## Nd14Bi6O15 [Amm2]
r2SCAN+rVV10 results
remark: 4f moments left out
net magnetic moment: 0.00 μB per atom

## BaHfF6 (barium hexafluorohafnate) [R-3]
DFT-r2SCAN results
volume: 14.8 Å³ per atom